* La2MgSnN [P4/mmm], tin-119 Mössbauer spectra: r2SCAN isomer shift against CaSnO3 or SnO2 (Sn) 1.86 mm/s, quadrupole splitting (Sn) 0.96 mm/s, field gradient Vzz (Sn) -11.6 ×10²¹ V/m², field gradient's asymmetry (Sn) 0.00
* ScSnTe3 [P21/m], 119Sn Mössbauer spectrum: r2SCAN+rVV10 isomer shift against CaSnO3 or SnO2 (Sn) 2.89 mm/s, quadrupole splitting (Sn) 0.34 mm/s, field gradient Vzz (Sn) -4.05 ×10²¹ V/m², field gradient's asymmetry (Sn) 0.33
* AgSnSb2Te4 [P2/m], 119Sn Mössbauer spectrum: r2SCAN+rVV10 isomer shift against CaSnO3 or SnO2 (Sn) 3.10 mm/s, quadrupole splitting (Sn) -0.09 mm/s
* Sc3Ru3Sn2Si [P-62m], tin-119 Mössbauer spectra: r2SCAN isomer shift against CaSnO3 or SnO2 (Sn) 1.75 mm/s, quadrupole splitting (Sn) -0.80 mm/s, field gradient Vzz (Sn) 9.66 ×10²¹ V/m², field gradient's asymmetry (Sn) 0.00